First-principles data

According to r2SCAN+rVV10, a short-circuited TiN(111)/ZrO2(001)/TiN(111) capacitor with a polar Pca2_1 film and Ti-terminated electrodes (8 cation planes thick, rock-salt TiN strained to fit the film, abrupt single-domain model, polarization counted from cubic fluorite, with 1/2 O removed for each outermost cation at its top interface) (remark: not checked against measurements; a band edge is near the Fermi level in r2SCAN+rVV10, so carriers may spill into the film; electrons in the film probably pin an interface's barrier) has a difference in average electron barrier height of the two interfaces (polarization up minus down) of -0.17 eV.